Simulation summary

According to MACE-MPA-0 (machine-learned potential), HfNbO4 (space group I-4m2) (remark: without LO-TO splitting) has a maximum zone-center phonon frequency (no LO-TO splitting) of 452 cm^-1. According to PBE, Nb8As3P5 (space group Cm) (remark: doubtful: the average over energy may be far from the value at the Fermi level itself, and can even change the other way) has a mean density of states in a window of roughly ±0.4 eV centred on E_F of 0.290 states/eV per atom. At the PET-OMAD-S (machine-learned potential) level, Y₃Sc₂Al₃N₈ (space group Cm) shows a volume of 11 A^3/atom. At the PBEsol level, WSiC2 (space group P63mc) (-1% biaxial strain in the (11-20) plane) shows an a of 3.065 Å, a cell length c of 11.11 Å, a theoretical density of 8.592 g/cc, a mean nearest-neighbour (NN) spacing of 1.918 Å, a shortest center-to-vertex distance in the Si coordination polyhedron of 1.859 Å and a longest Si bond length in the first coordination shell of 1.929 Å. According to r²SCAN, Mg2Cd2SSeTe2 (space group Pmm2) (+0.5% biaxial strain in the (001) plane) has a volume of 30 A^3/atom. At the rVV10 level, HgGeSe₂ (space group P6̄m2) shows a theoretical density of 5.516 g/cc, a mean nearest-neighbour (NN) spacing of 2.660 Å, an a of 4.227 Å, a cell length c of 16.77 Å and an average distance from the Hg site to its 4 nearest neighbors of 2.699 Å. According to PBEsol, ordered Ga₀.₄Al₀.₆As₀.₆Sb₀.₄ (space group R3m) (+2% biaxial strain parallel to (112̄0)) has an ε_zz (z normal to the (112̄0) plane) of -1.231 %. At the LDA level, FePtNi2 (space group Pmmm) (-1.2% biaxial strain in the (001) plane) shows a longest Pt bond length in the first coordination shell of 2.619 Å and an ε_zz (z normal to the (001) plane) of 1.235 %.